DFT results

When Ag3Mg2SbO6 in P3112, No. 151 is calculated with r2SCAN meta-GGA, the per-atom electron population of the occupied Ag(4d) states is 9.7, the normalized first moment of the occupied Ag 4d projected density of states about the VBM is -2.99 eV, the per-atom electron population of the occupied Sb(5s) states is 0.7, the normalized first moment of the occupied Sb 5s projected density of states about the VBM is -8.65 eV, the per-atom electron population of the occupied Sb(5p) states is 1.1 and the normalized first moment of the occupied Sb 5p projected density of states about the VBM is -5.43 eV.
We ran r2SCAN+rVV10 on C14H14AgN5O2 in P2/c, No. 13 and found that its per-atom electron population of the occupied Ag(4d) states is 9.8, its normalized first moment of the occupied Ag 4d projected density of states about the VBM is -1.96 eV, its per-atom electron population of the occupied C(2p) states is 2.8, its normalized first moment of the occupied C 2p projected density of states about the VBM is -5.69 eV, its per-atom electron population of the occupied O(2p) states is 4.5 and its normalized first moment of the occupied O 2p projected density of states about the VBM is -3.92 eV.
When ZrTiF6 in R-3m, No. 166 is calculated with r2SCAN+U, the per-atom electron population of the occupied Zr(4d) states is 1.5, the normalized first moment of the occupied Zr 4d projected density of states about the VBM is -8.25 eV, the per-atom electron population of the occupied Ti(3d) states is 2.3, the normalized first moment of the occupied Ti 3d projected density of states about the VBM is -1.32 eV, the per-atom electron population of the occupied F(2p) states is 5.6 and the normalized first moment of the occupied F 2p projected density of states about the VBM is -7.30 eV.
When Hf3Ni2Ru in P4/mmm, No. 123 is calculated with r2SCAN meta-GGA, the per-atom electron population of the occupied Hf(5d) states is 3.0, the occupied Hf 5d band centre relative to EF is -2.86 eV, the per-atom electron population of the occupied Ni(3d) states is 8.8, the occupied Ni 3d band centre relative to EF is -2.33 eV, the per-atom electron population of the occupied Ru(4d) states is 7.4 and the occupied Ru 4d band centre relative to EF is -2.95 eV.
We ran r2SCAN meta-GGA on Ta2Co2GaSb in I-42d, No. 122 and found that its per-atom electron population of the occupied Ga(4p) states is 2.6, its normalized first moment of the occupied Ga 4p projected density of states about the VBM is -2.23 eV, its per-atom electron population of the occupied Sb(5s) states is 1.4, its normalized first moment of the occupied Sb 5s projected density of states about the VBM is -10.40 eV, its per-atom electron population of the occupied Sb(5p) states is 3.6 and its normalized first moment of the occupied Sb 5p projected density of states about the VBM is -3.90 eV.
When Zr3Ti2Ir3 in P63/mcm is calculated with r2SCAN meta-GGA, the per-atom electron population of the occupied Zr(4d) states is 3.0, the occupied Zr 4d band centre relative to EF is -2.31 eV, the per-atom electron population of the occupied Ti(3d) states is 2.9, the occupied Ti 3d band centre relative to EF is -2.01 eV, the per-atom electron population of the occupied Ir(5d) states is 7.9 and the occupied Ir 5d band centre relative to EF is -3.31 eV.
When ZrRh in Pnma, No. 62 is calculated with r2SCAN meta-GGA, the per-atom electron population of the occupied Zr(4d) states is 2.9, the occupied Zr 4d band centre relative to EF is -2.64 eV, the per-atom electron population of the occupied Rh(4d) states is 8.3 and the occupied Rh 4d band centre relative to EF is -3.00 eV.
We ran r2SCAN+rVV10 on C4H14N16O2 in P-1, No. 2 and found that its per-atom electron population of the occupied C(2p) states is 2.0, its normalized first moment of the occupied C 2p projected density of states about the VBM is -6.78 eV, its per-atom electron population of the occupied H(1s) states is 0.5, its normalized first moment of the occupied H 1s projected density of states about the VBM is -8.13 eV, its per-atom electron population of the occupied O(2p) states is 4.6 and its normalized first moment of the occupied O 2p projected density of states about the VBM is -3.30 eV.